Relaxed structures from a DFT study of Cr on Zn's site in Zn2SnO4 (P4122)

They can include metastable forms and reference structures, such as a clean host or a free molecule. Learned potentials proposed many of the starting structures, and made any amorphous part.

A periodic cell (CrO64Sn16Zn31, charge +2, net moment 2 μB), relaxed in HSE06:
112
Lattice="6.133 6.133 -8.6148 6.133 -6.133 -8.6148 -6.133 6.133 -8.6148" pbc="T T T"
Zn 4.697 6.118 -23.654
O 6.023 4.583 -23.638
O 4.528 3.193 -21.624
O 4.554 6.064 -21.593
Zn 6.123 4.737 -21.522
O 7.707 3.2 -21.437
Zn 4.575 7.679 -20.439
O 2.933 4.53 -19.464
Sn 7.562 3.067 -19.379
O 6.204 4.56 -19.43
O 2.861 1.545 -19.27
O 6.192 1.568 -19.308
O 9.055 1.576 -19.284
O 2.919 7.719 -19.288
Zn 4.592 4.601 -18.298
O 7.735 0.051 -17.277
O 1.471 2.841 -17.3
O 7.755 2.93 -17.319
O 1.566 6.198 -17.286
O 1.582 9.077 -17.325
O 4.515 0.053 -17.186
O 1.398 0.181 -17.2
O 10.837 0.161 -17.234
Cr 0.012 1.417 -17.239
Sn 3.079 1.445 -17.22
Zn 6.132 1.352 -17.229
Sn 9.187 1.43 -17.242
O 4.553 6.21 -17.176
Sn 3.06 7.572 -17.226
O 4.509 2.935 -17.143
Zn 7.666 4.596 -16.167
Zn 1.544 4.613 -16.123
Zn 1.52 10.651 -16.103
O -0.029 1.597 -15.334
O 3.197 1.58 -15.18
O 6.059 1.568 -15.152
O 9.378 1.558 -15.191
O 3.193 7.716 -15.167
Zn 4.744 -0.008 -15.067
Sn -1.466 3.085 -15.076
Sn 4.695 3.069 -15.079
Zn -1.388 6.146 -15.074
Zn 4.743 6.138 -15.08
O -0.077 7.714 -15.13
Sn -1.454 9.194 -15.075
O 3.181 -1.588 -14.985
O 9.33 -1.578 -14.985
O -0.089 4.546 -15.031
O 3.193 4.537 -14.985
O 6.052 4.561 -15.033
Zn 7.673 1.543 -13.998
Zn 1.599 1.553 -13.984
Zn 1.548 7.683 -13.997
O 4.542 -2.938 -13.008
O 4.549 -0.079 -12.975
O -1.585 3.178 -13.036
O 4.549 3.202 -13.023
O -1.583 6.048 -12.975
O 4.566 6.059 -12.959
Sn 3.054 -1.443 -12.921
Zn 6.122 -1.386 -12.931
Sn 9.194 -1.447 -12.92
O 1.556 -0.073 -12.89
O 7.703 -0.084 -12.871
Zn -0.001 4.745 -12.918
Sn 3.066 4.689 -12.923
Zn 6.131 4.737 -12.94
O 1.571 6.053 -12.873
O 7.704 -2.955 -12.809
O 1.579 3.195 -12.84
O 7.722 3.198 -12.836
Zn -1.549 7.673 -11.852
Zn 4.509 7.684 -11.87
Zn 4.571 1.551 -11.85
O 2.93 -1.597 -10.861
O 2.94 4.544 -10.862
O -3.211 4.561 -10.862
Sn 7.588 -3.04 -10.77
O 6.209 -1.583 -10.817
Zn 1.378 0.004 -10.769
Zn 7.509 0.019 -10.776
Sn 1.441 3.061 -10.772
Sn 7.573 3.066 -10.771
O 0.074 4.556 -10.824
O 6.237 4.599 -10.815
Zn 1.376 6.123 -10.78
O 0.07 1.573 -10.721
O 2.927 1.582 -10.682
O 6.198 1.586 -10.718
O 6.131 -4.525 -10.502
Zn 4.577 -1.524 -9.72
Zn -1.547 4.547 -9.698
Zn 4.598 4.54 -9.727
O 1.568 0.076 -8.672
O 1.584 2.924 -8.713
O 4.556 0.063 -8.563
Zn -0.005 1.388 -8.617
Sn 3.062 1.438 -8.623
Zn 6.126 1.385 -8.616
O 4.669 -3.301 -8.549
O -1.596 2.926 -8.52
O 4.541 2.942 -8.523
Zn 1.536 4.547 -7.536
O 3.201 1.582 -6.561
O -0.083 1.574 -6.513
Sn -1.453 3.061 -6.462
O 3.192 -1.603 -6.386
O -0.087 4.556 -6.409
Zn 1.547 1.549 -5.413
Sn 3.061 -1.45 -4.317
O 1.567 -0.068 -4.263
Zn 1.432 -0.013 -2.214

A periodic cell (CrO64Sn16Zn31, charge +1, net moment 3 μB), relaxed in HSE06 with forces of up to 0.11 eV/Å left:
112
Lattice="6.133 6.133 -8.6148 6.133 -6.133 -8.6148 -6.133 6.133 -8.6148" pbc="T T T"
Zn 4.734 6.123 -23.676
O 6.043 4.566 -23.641
O 4.537 3.199 -21.629
O 4.556 6.061 -21.591
Zn 6.128 4.74 -21.531
O 7.71 3.197 -21.441
Zn 4.573 7.676 -20.441
O 2.925 4.535 -19.472
Sn 7.571 3.065 -19.381
O 6.206 4.556 -19.431
O 2.905 1.577 -19.281
O 6.201 1.57 -19.317
O 9.062 1.581 -19.283
O 2.919 7.715 -19.286
Zn 4.583 4.588 -18.306
O 7.721 0.056 -17.276
O 1.482 2.869 -17.308
O 7.74 2.932 -17.318
O 1.566 6.198 -17.283
O 1.58 9.074 -17.322
O 1.469 0.148 -17.248
O 4.533 0.055 -17.186
O 10.786 0.147 -17.214
Sn 3.069 1.433 -17.228
Zn 6.127 1.362 -17.231
Sn 9.186 1.433 -17.234
O 4.551 6.205 -17.18
Sn 3.059 7.573 -17.226
O 4.513 2.932 -17.144
Zn 7.672 4.589 -16.156
Zn 1.54 4.594 -16.138
Zn 1.533 10.709 -16.144
O -0.058 1.571 -15.226
O 3.193 1.58 -15.178
O 9.35 1.576 -15.181
O 3.194 7.713 -15.168
Zn 4.739 -0.006 -15.073
O 6.053 1.57 -15.146
Sn -1.457 3.071 -15.057
Sn 4.683 3.065 -15.081
Zn -1.391 6.135 -15.075
Zn 4.74 6.133 -15.078
O -0.079 7.704 -15.129
Sn -1.446 9.194 -15.077
O 3.189 -1.587 -14.986
O 9.338 -1.576 -14.989
O -0.087 4.549 -15.023
O 3.188 4.54 -14.987
O 6.048 4.556 -15.032
Zn 1.563 1.548 -13.998
Zn 7.674 1.549 -14.002
Zn 1.549 7.683 -14
O 4.542 -2.939 -13.013
O 4.551 -0.078 -12.976
O -1.589 3.186 -13.012
O 4.544 3.198 -13.022
O -1.581 6.055 -12.971
O 4.559 6.058 -12.968
Sn 3.057 -1.446 -12.923
Zn 6.125 -1.383 -12.931
Sn 9.194 -1.444 -12.925
O 1.563 -0.075 -12.879
O 7.703 -0.078 -12.876
Zn -0.003 4.75 -12.916
Sn 3.065 4.687 -12.925
Zn 6.126 4.74 -12.931
O 1.57 6.055 -12.871
O 7.709 -2.947 -12.835
O 1.579 3.195 -12.834
O 7.717 3.198 -12.833
Zn 4.573 1.55 -11.848
Zn -1.553 7.683 -11.845
Zn 4.558 7.68 -11.849
O 2.932 -1.593 -10.86
O 2.932 4.546 -10.861
O -3.216 4.557 -10.858
Sn 7.578 -3.061 -10.79
O 6.208 -1.584 -10.824
Zn 1.381 0 -10.769
Zn 7.512 0.002 -10.772
Sn 1.439 3.059 -10.768
Sn 7.567 3.061 -10.769
O 0.074 4.556 -10.82
O 6.212 4.566 -10.821
Zn 1.382 6.126 -10.774
O 0.07 1.569 -10.718
O 2.928 1.581 -10.68
O 6.2 1.571 -10.718
O 6.179 -4.562 -10.621
Zn 4.581 -1.539 -9.71
Zn -1.553 4.557 -9.699
Zn 4.588 4.575 -9.703
O 1.57 0.072 -8.668
O 1.581 2.927 -8.708
Cr 6.127 -4.661 -8.616
O 4.555 0.065 -8.565
Zn -0.006 1.382 -8.616
Sn 3.062 1.44 -8.622
Zn 6.127 1.383 -8.616
O 4.64 -3.264 -8.539
O -1.593 2.926 -8.524
O 4.541 2.941 -8.525
Zn 1.541 4.558 -7.533
O 3.202 1.581 -6.561
O -0.083 1.57 -6.514
Sn -1.451 3.059 -6.464
O 3.196 -1.599 -6.375
O -0.086 4.556 -6.413
Zn 1.548 1.543 -5.406
Sn 3.06 -1.444 -4.308
O 1.566 -0.072 -4.256
Zn 1.388 -0.01 -2.171

A periodic cell (CrO64Sn16Zn31, charge +4), relaxed in HSE06 with forces of up to 0.12 eV/Å left:
112
Lattice="6.133 6.133 -8.6148 6.133 -6.133 -8.6148 -6.133 6.133 -8.6148" pbc="T T T"
O 6.013 4.609 -23.635
Zn 4.677 6.12 -23.641
O 4.553 3.178 -21.627
O 4.508 6.064 -21.573
Sn 3.085 4.616 -21.534
Zn 6.13 4.741 -21.528
O 7.723 3.208 -21.447
Zn 4.545 7.694 -20.44
O 2.915 4.564 -19.475
Sn 7.567 3.064 -19.387
O 6.21 4.566 -19.448
O 2.886 1.568 -19.274
O 6.204 1.566 -19.308
O 9.063 1.579 -19.289
O 2.902 7.693 -19.292
Zn 4.611 4.584 -18.324
O 7.748 0.045 -17.274
O 10.862 0.182 -17.262
Sn 9.18 1.447 -17.251
O 1.456 2.842 -17.295
O 7.748 2.934 -17.323
O 1.617 6.202 -17.254
O 1.571 9.094 -17.328
O 4.529 0.062 -17.174
O 1.425 0.165 -17.23
Sn 3.073 1.439 -17.218
Zn 6.129 1.355 -17.243
O 4.622 6.278 -17.216
Zn 0.008 7.523 -17.226
Sn 3.051 7.633 -17.22
O 4.488 2.964 -17.149
Zn 7.669 4.595 -16.163
Zn 1.546 4.598 -16.108
Zn 1.518 10.701 -16.12
O -0.01 1.606 -15.344
O 9.392 1.542 -15.194
O 3.209 1.591 -15.177
O 6.061 1.585 -15.172
O 3.221 7.719 -15.167
Zn 4.745 0.021 -15.056
Sn -1.461 3.096 -15.077
Sn 4.693 3.089 -15.09
Zn -1.364 6.146 -15.065
O -0.06 7.721 -15.144
Sn -1.438 9.191 -15.085
O 3.188 -1.572 -14.976
O 6.072 -1.558 -14.973
O 9.327 -1.587 -14.978
O -0.08 4.546 -15.021
O 3.21 4.576 -14.993
O 6.048 4.585 -15.038
Zn 4.727 6.15 -15.037
Zn 7.674 1.634 -14.081
Zn 1.612 1.56 -13.995
Zn 1.553 7.677 -13.992
O 4.58 -2.918 -13.006
O 4.576 -0.085 -12.966
O -1.58 3.166 -13.033
O 4.548 3.206 -13.027
O -1.572 6.044 -12.978
O 4.572 6.078 -12.956
Zn 6.079 -1.473 -12.897
Sn 3.045 -1.424 -12.921
O 1.547 -0.052 -12.875
O 7.681 -0.081 -12.923
Zn 0.005 4.744 -12.914
Sn 3.076 4.693 -12.918
Zn 6.137 4.748 -12.943
O 1.581 6.052 -12.87
O 7.69 -2.942 -12.818
O 1.58 3.188 -12.836
O 7.728 3.189 -12.845
Zn 4.586 1.562 -11.848
Zn -1.537 7.654 -11.842
Zn 4.538 7.683 -11.837
O 2.936 -1.592 -10.865
O -3.212 4.549 -10.869
O 2.942 4.542 -10.851
Sn 7.596 -3.054 -10.758
O 6.227 -1.574 -10.837
Sn 1.458 3.068 -10.781
Sn 7.565 3.066 -10.783
O 0.085 4.544 -10.823
O 6.228 4.586 -10.835
Zn 1.38 6.127 -10.783
Zn 1.413 -0.02 -10.744
Zn 7.517 -0.003 -10.688
O 0.048 1.559 -10.659
O 2.918 1.585 -10.673
O 6.213 1.561 -10.71
O 6.159 -4.53 -10.516
Zn 4.581 -1.537 -9.719
Zn 4.611 4.529 -9.743
Zn -1.549 4.585 -9.717
O 1.57 0.077 -8.67
O 1.523 2.878 -8.694
Cr 6.11 -4.716 -8.601
O 4.587 0.054 -8.565
Sn 3.087 1.406 -8.619
Zn 0.028 1.451 -8.61
O 4.654 -3.291 -8.549
O 4.518 2.945 -8.529
O -1.594 2.96 -8.525
Zn 1.544 4.566 -7.526
O -0.074 1.589 -6.569
O 3.211 1.581 -6.565
Sn -1.463 3.088 -6.474
O 3.192 -1.607 -6.382
Zn 1.567 1.527 -5.425
Sn 3.066 -1.446 -4.317
O 1.57 -0.061 -4.259
Zn 1.429 -0.016 -2.189

A periodic cell (CrO64Sn16Zn31, charge +3, net moment 3 μB), relaxed in HSE06 with forces of up to 0.12 eV/Å left:
112
Lattice="6.133 6.133 -8.6148 6.133 -6.133 -8.6148 -6.133 6.133 -8.6148" pbc="T T T"
O 6.018 4.595 -23.645
Zn 4.695 6.123 -23.645
O 4.533 3.199 -21.628
O 4.561 6.065 -21.587
Zn 6.131 4.733 -21.531
O 7.714 3.199 -21.443
Zn 4.555 7.682 -20.45
O 2.944 4.541 -19.462
Sn 7.573 3.061 -19.385
O 6.217 4.56 -19.437
O 2.877 1.56 -19.273
O 6.197 1.569 -19.308
O 9.06 1.57 -19.281
O 2.924 7.731 -19.279
Zn 4.611 4.557 -18.34
O 7.742 0.044 -17.278
O 1.469 2.845 -17.299
O 7.752 2.932 -17.321
O 1.617 6.204 -17.278
O 1.57 9.098 -17.327
O 4.522 0.06 -17.183
O 1.416 0.175 -17.219
O 10.852 0.171 -17.247
Sn 3.078 1.447 -17.222
Zn 6.134 1.353 -17.231
Sn 9.184 1.437 -17.239
O 4.616 6.248 -17.209
Sn 3.047 7.634 -17.224
O 4.507 2.954 -17.144
Zn 7.667 4.588 -16.16
Zn 1.546 4.603 -16.122
Zn 1.518 10.69 -16.109
O -0.011 1.61 -15.343
O 9.391 1.549 -15.189
O 3.205 1.592 -15.181
O 6.066 1.576 -15.157
O 3.215 7.706 -15.173
Zn 4.748 0.004 -15.064
Sn -1.465 3.091 -15.077
Sn 4.703 3.075 -15.08
Zn -1.375 6.149 -15.067
O -0.066 7.716 -15.144
Sn -1.448 9.193 -15.076
O 3.179 -1.583 -14.982
O 9.332 -1.579 -14.991
O -0.081 4.549 -15.029
O 3.215 4.572 -14.998
O 6.047 4.582 -15.036
Zn 4.736 6.149 -15.02
Zn 1.609 1.547 -13.994
Zn 7.678 1.545 -14.001
Zn 1.549 7.68 -13.995
O 4.55 -2.937 -13.006
O 4.551 -0.075 -12.974
O -1.578 3.178 -13.034
O 4.549 3.206 -13.023
O -1.575 6.051 -12.977
Sn 3.056 -1.44 -12.917
Zn 6.128 -1.377 -12.923
Sn 9.194 -1.447 -12.921
O 1.556 -0.065 -12.88
O 7.711 -0.077 -12.871
Zn -0.001 4.747 -12.919
Sn 3.074 4.688 -12.922
Zn 6.138 4.739 -12.937
O 1.578 6.047 -12.872
O 4.571 6.07 -12.946
O 7.706 -2.952 -12.814
O 1.581 3.188 -12.841
O 7.725 3.201 -12.843
Zn 4.577 1.551 -11.85
Zn -1.546 7.678 -11.853
Zn 4.524 7.696 -11.848
O 2.934 -1.595 -10.857
O 2.938 4.535 -10.854
O -3.209 4.564 -10.866
Sn 7.597 -3.039 -10.772
O 6.226 -1.575 -10.814
Zn 1.395 -0.009 -10.766
Zn 7.521 0.023 -10.782
Sn 1.446 3.059 -10.783
Sn 7.57 3.075 -10.783
O 0.081 4.546 -10.823
O 6.232 4.6 -10.824
Zn 1.374 6.127 -10.78
O 0.049 1.559 -10.673
O 2.918 1.582 -10.674
O 6.203 1.585 -10.709
O 6.147 -4.52 -10.505
Zn 4.59 -1.539 -9.725
Zn 4.607 4.539 -9.733
Zn -1.547 4.573 -9.709
O 1.554 0.081 -8.666
O 1.535 2.884 -8.699
Cr 6.129 -4.712 -8.615
O 4.572 0.054 -8.566
Sn 3.079 1.414 -8.62
Zn 6.131 1.389 -8.62
Zn 0.03 1.463 -8.605
O 4.661 -3.296 -8.548
O -1.582 2.933 -8.52
O 4.523 2.94 -8.527
Zn 1.534 4.564 -7.52
O 3.205 1.581 -6.565
O -0.081 1.575 -6.547
Sn -1.456 3.079 -6.452
O 3.196 -1.598 -6.386
O -0.086 4.561 -6.405
Zn 1.561 1.55 -5.409
Sn 3.065 -1.443 -4.32
O 1.567 -0.062 -4.262
Zn 1.433 -0.004 -2.203

A periodic cell (CrO64Sn16Zn31, charge +4), relaxed in DD-RSH-CAM with forces of up to 0.22 eV/Å left:
112
Lattice="6.133 6.133 -8.6148 6.133 -6.133 -8.6148 -6.133 6.133 -8.6148" pbc="T T T"
O 5.958 4.617 -23.644
Zn 4.583 6.112 -23.521
O 4.511 3.189 -21.63
Sn 3.043 4.651 -21.486
Zn 6.11 4.738 -21.509
O 4.53 6.038 -21.543
O 7.706 3.202 -21.441
Sn 7.53 3.091 -19.399
O 2.936 4.526 -19.439
O 6.205 4.581 -19.449
O 6.201 1.576 -19.31
O 9.038 1.602 -19.261
O 2.935 7.734 -19.276
O 2.815 1.537 -19.233
Zn 4.612 4.653 -18.296
O 7.784 0.1 -17.268
O 10.975 0.235 -17.292
O 1.532 2.863 -17.279
O 7.697 2.985 -17.339
O 1.581 6.224 -17.29
O 1.594 9.063 -17.331
O 4.479 0.1 -17.194
O 1.288 0.235 -17.172
Zn 6.132 1.357 -17.231
Sn 3.151 1.57 -17.226
Sn 9.113 1.569 -17.236
O 4.566 6.246 -17.166
Sn 3.074 7.58 -17.226
O 4.567 2.985 -17.124
Zn 1.57 4.638 -16.121
Zn 1.504 10.378 -15.908
O -0.041 1.614 -15.543
O 9.449 1.537 -15.23
O 3.225 1.601 -15.201
O 6.063 1.576 -15.152
O 3.19 7.743 -15.175
Zn 4.736 -0.002 -15.072
Sn -1.456 3.141 -15.144
Sn 4.734 3.091 -15.065
Zn 4.745 6.15 -15.088
Zn -1.383 6.174 -15.08
O -0.084 7.762 -15.131
Sn -1.49 9.197 -15.073
O 3.176 -1.604 -14.955
O 6.027 -1.567 -15.023
O 3.222 4.531 -14.977
O -0.08 4.562 -15.045
O 6.059 4.581 -15.013
O 9.315 -1.58 -14.944
Zn 7.648 1.52 -13.959
Zn 1.538 7.656 -13.997
Zn 1.805 1.548 -13.854
O -1.563 3.16 -13.109
O 4.534 -2.935 -13.018
O 4.537 -0.093 -12.983
O 4.557 3.202 -13.022
Zn 6.153 4.738 -12.954
O -1.577 6.023 -12.996
O 4.564 6.04 -12.957
Sn 3.06 -1.457 -12.902
Zn 6.122 -1.399 -12.923
O 1.568 -0.093 -12.89
O 7.708 -0.11 -12.851
Zn 0.009 4.733 -12.924
Sn 3.07 4.677 -12.945
O 1.593 6.04 -12.864
O 1.597 3.199 -12.829
O 7.753 3.189 -12.832
O 7.694 -2.973 -12.739
Zn 4.331 7.681 -11.989
Zn -1.518 7.653 -11.888
Zn 4.593 1.524 -11.85
Zn -1.542 1.558 -11.819
O 2.909 -1.602 -10.869
O 2.954 4.529 -10.892
O -3.185 4.553 -10.904
O 6.21 -1.571 -10.803
Zn 1.386 0.016 -10.759
Zn 7.514 0.041 -10.768
Sn 1.448 3.069 -10.762
Sn 7.621 3.064 -10.774
O 0.103 4.566 -10.825
O 6.306 4.616 -10.818
Zn 1.395 6.131 -10.776
Sn 7.587 -2.993 -10.703
O 0.093 1.592 -10.725
O 2.941 1.611 -10.673
O 6.215 1.629 -10.716
O 6.171 -4.52 -10.308
Zn 4.627 4.246 -9.939
Zn 4.561 -1.495 -9.726
Zn -1.535 4.565 -9.701
O 1.565 0.113 -8.682
O 1.601 2.945 -8.721
Cr 6.132 -4.925 -8.617
O 4.597 -3.269 -8.569
O 4.549 0.091 -8.558
Zn -0.001 1.429 -8.616
Sn 3.056 1.447 -8.621
Zn 6.132 1.383 -8.616
O -1.603 2.945 -8.512
O 4.538 2.93 -8.517
Zn 1.518 -1.48 -7.552
Zn 1.533 4.565 -7.532
O 3.196 1.601 -6.571
O -0.095 1.592 -6.507
Sn -1.45 3.069 -6.47
O 3.194 -1.607 -6.409
Zn 1.54 1.558 -5.414
Sn 3.088 -1.482 -4.361
O 1.601 -0.095 -4.305
Zn 1.546 -0.02 -2.326

A periodic cell (CrO64Sn16Zn31, charge +3, net moment 1 μB), relaxed in DD-RSH-CAM with forces of up to 0.12 eV/Å left:
112
Lattice="6.133 6.133 -8.6148 6.133 -6.133 -8.6148 -6.133 6.133 -8.6148" pbc="T T T"
O 6.001 4.589 -23.637
Zn 4.681 6.126 -23.64
O 4.52 3.195 -21.638
O 4.543 6.051 -21.583
Zn 6.127 4.732 -21.538
O 7.724 3.194 -21.437
Zn 4.581 7.679 -20.44
O 2.92 4.509 -19.49
O 6.234 4.545 -19.451
Sn 7.586 3.061 -19.391
O 2.868 1.569 -19.257
O 6.211 1.579 -19.313
O 9.057 1.583 -19.269
O 2.924 7.735 -19.255
Zn 4.595 4.4 -18.444
O 7.746 0.078 -17.276
O 1.455 2.834 -17.306
O 7.76 2.946 -17.335
O 4.512 6.137 -17.304
O 1.599 6.231 -17.274
O 1.567 9.118 -17.333
O 4.504 0.059 -17.185
O 1.401 0.196 -17.222
O 10.852 0.208 -17.248
Sn 3.059 1.433 -17.218
Zn 6.127 1.355 -17.236
Sn 9.181 1.46 -17.24
Sn 3 7.662 -17.218
O 4.489 2.917 -17.144
Zn 1.534 4.62 -16.121
Zn 1.499 10.711 -16.104
O -0.031 1.613 -15.356
O 3.202 1.604 -15.193
O 6.041 1.593 -15.161
O 9.39 1.567 -15.205
O 3.234 7.674 -15.196
Zn 4.738 0.005 -15.068
Sn -1.471 3.095 -15.079
Sn 4.686 3.09 -15.092
Zn -1.394 6.148 -15.075
O -0.083 7.723 -15.138
Sn -1.455 9.198 -15.076
O 9.337 -1.578 -14.981
O -0.1 4.546 -15.033
O 3.221 4.585 -14.995
O 6.018 4.594 -15.049
Zn 4.764 6.185 -14.914
Zn 1.61 1.542 -13.988
Zn 7.668 1.539 -14.005
Zn 1.535 7.67 -13.99
O 4.535 -2.943 -13.019
O 4.543 -0.094 -12.984
O -1.589 3.176 -13.049
O 4.538 3.207 -13.045
O -1.588 6.031 -12.98
Sn 3.053 -1.451 -12.923
Sn 9.188 -1.459 -12.931
Zn 6.124 -1.388 -12.927
O 1.565 -0.085 -12.886
O 7.711 -0.095 -12.873
Zn -0.003 4.734 -12.92
Sn 3.062 4.672 -12.921
Zn 6.136 4.712 -12.925
O 1.581 6.033 -12.875
O 4.558 6.043 -12.908
O 7.703 -2.956 -12.808
O 1.585 3.188 -12.833
O 7.726 3.198 -12.833
Zn 4.577 1.545 -11.856
Zn -1.544 7.661 -11.861
Zn 4.522 7.694 -11.834
O 2.93 -1.598 -10.876
O -3.215 4.547 -10.876
O 2.936 4.533 -10.873
Sn 7.581 -3.05 -10.778
O 6.231 -1.583 -10.816
Zn 1.386 0.005 -10.757
Zn 7.525 0.017 -10.776
Sn 1.453 3.058 -10.78
Sn 7.572 3.069 -10.786
O 0.093 4.544 -10.823
O 6.242 4.579 -10.824
Zn 1.39 6.122 -10.776
O 0.065 1.575 -10.663
O 2.921 1.587 -10.673
O 6.217 1.587 -10.718
O 6.157 -4.527 -10.497
Zn 4.585 -1.517 -9.732
Zn 4.604 4.54 -9.738
Zn -1.545 4.563 -9.715
O 1.556 0.123 -8.658
O 1.611 2.95 -8.721
Cr 6.117 -4.694 -8.611
O 4.552 0.077 -8.571
Sn 3.079 1.449 -8.63
Zn 6.109 1.396 -8.627
Zn 0.098 1.545 -8.556
O 4.665 -3.298 -8.544
O -1.582 2.883 -8.51
O 4.541 2.942 -8.517
Zn 1.528 -1.517 -7.554
Zn 1.543 4.581 -7.529
O 3.209 1.593 -6.579
O -0.098 1.584 -6.518
O 3.192 -1.607 -6.377
Sn -1.461 3.076 -6.449
O -2.955 4.524 -6.365
O -0.103 4.555 -6.417
Zn 1.568 1.541 -5.402
Sn 3.063 -1.458 -4.321
O 1.572 -0.087 -4.26
Zn 1.432 -0.014 -2.201

A periodic cell (CrO64Sn16Zn31, charge +2, net moment 2 μB), relaxed in DD-RSH-CAM with forces of up to 0.12 eV/Å left:
112
Lattice="6.133 6.133 -8.6148 6.133 -6.133 -8.6148 -6.133 6.133 -8.6148" pbc="T T T"
O 6.008 4.575 -23.639
Zn 4.689 6.115 -23.65
O 4.521 3.194 -21.635
O 4.549 6.048 -21.591
Zn 6.124 4.726 -21.522
O 7.715 3.2 -21.427
Zn 4.581 7.674 -20.437
O 2.928 4.521 -19.474
Sn 7.571 3.069 -19.381
O 6.22 4.554 -19.428
O 2.863 1.561 -19.257
O 6.212 1.575 -19.309
O 9.057 1.585 -19.273
O 2.92 7.726 -19.277
Zn 4.594 4.604 -18.298
O 7.745 0.068 -17.275
O 1.46 2.833 -17.304
O 7.763 2.933 -17.331
O 1.572 6.217 -17.283
O 1.589 9.077 -17.335
O 4.507 0.07 -17.187
O 1.403 0.201 -17.212
O 10.842 0.192 -17.239
Sn 3.071 1.448 -17.219
Zn 6.129 1.363 -17.23
Sn 9.184 1.443 -17.243
O 4.547 6.226 -17.178
Sn 3.061 7.581 -17.226
O 4.493 2.934 -17.132
Zn 1.537 4.625 -16.118
Zn 1.514 10.661 -16.105
O -0.039 1.605 -15.345
O 3.197 1.587 -15.19
O 6.041 1.575 -15.153
O 9.385 1.566 -15.205
O 3.193 7.724 -15.178
Zn 4.732 -0.009 -15.067
Sn -1.471 3.086 -15.077
Sn 4.685 3.069 -15.08
Zn -1.4 6.147 -15.074
Zn 4.732 6.137 -15.081
O -0.095 7.72 -15.128
Sn -1.463 9.194 -15.075
O 3.181 -1.597 -14.974
O 9.332 -1.585 -14.974
O -0.106 4.542 -15.031
O 3.192 4.53 -14.974
O 6.035 4.554 -15.035
Zn 1.605 1.546 -13.98
Zn 7.667 1.537 -13.998
Zn 1.543 7.677 -13.998
O 4.533 -2.939 -13.019
O 4.543 -0.096 -12.974
O -1.591 3.178 -13.048
O 4.541 3.201 -13.035
O -1.588 6.031 -12.974
O 4.558 6.042 -12.959
Sn 3.054 -1.453 -12.922
Sn 9.194 -1.456 -12.919
Zn 6.122 -1.397 -12.932
O 1.564 -0.09 -12.889
O 7.71 -0.101 -12.873
Zn 0 4.735 -12.916
Sn 3.066 4.68 -12.923
Zn 6.13 4.726 -12.94
O 1.578 6.037 -12.873
O 7.712 -2.955 -12.797
O 1.588 3.194 -12.829
O 7.732 3.196 -12.826
Zn -1.543 7.668 -11.851
Zn 4.51 7.678 -11.87
Zn 4.577 1.545 -11.849
O 2.931 -1.604 -10.872
O 2.941 4.536 -10.872
O -3.211 4.551 -10.874
Sn 7.594 -3.045 -10.769
O 6.228 -1.59 -10.816
Zn 1.389 0.004 -10.767
Zn 7.521 0.017 -10.774
Sn 1.45 3.061 -10.771
Sn 7.583 3.064 -10.771
O 0.091 4.55 -10.822
O 6.249 4.582 -10.819
Zn 1.388 6.123 -10.779
O 0.088 1.579 -10.722
O 2.927 1.591 -10.67
O 6.215 1.589 -10.72
O 6.153 -4.523 -10.496
Zn 4.585 -1.51 -9.728
Zn 4.607 4.538 -9.733
Zn -1.543 4.554 -9.698
O 1.575 0.093 -8.67
O 1.591 2.925 -8.724
Cr 6.132 -4.701 -8.619
O 4.55 0.083 -8.565
Zn -0.006 1.399 -8.616
Sn 3.062 1.447 -8.622
Zn 6.127 1.398 -8.616
O 4.665 -3.303 -8.543
O -1.603 2.927 -8.51
O 4.533 2.943 -8.512
Zn 1.528 -1.529 -7.55
Zn 1.531 4.553 -7.535
O 3.201 1.591 -6.571
O -0.099 1.579 -6.511
Sn -1.461 3.061 -6.462
O 3.195 -1.611 -6.374
O -0.104 4.55 -6.411
Zn 1.541 1.542 -5.411
Sn 3.061 -1.457 -4.316
O 1.573 -0.085 -4.259
Zn 1.439 -0.016 -2.207
